[RPBE//rev-vdW-DF2] Sc5Cl8 (C2/m) (remark: not checked against measurements; has imaginary modes; open d shells are described poorly without a U): formation enthalpy = -1.71 eV atom⁻¹
[rev-vdW-DF2] MoBr2 (Cmce) (remark: not checked against measurements): formation enthalpy (from solid Mo and Br₂ gas) = -0.87 eV atom⁻¹
[rev-vdW-DF2] MoAl5 (P6322): formation enthalpy = -0.23 eV atom⁻¹